DFT results

Within r²SCAN, NaNdCu₂F₈ (I422) is found to have a first-neighbor distance r(Cu–F) of 1.89 Å, a first-neighbor distance r(Nd–F) of 2.37 Å and a first-neighbor distance r(Na–F) of 2.41 Å.